compound	space group	functional	mean atomic volume [Å^3/atom]
Ca3HgI8	R-3m	r2SCAN+rVV10	39.4
Sb2VZr6	P-62m	r2SCAN meta-GGA	22.0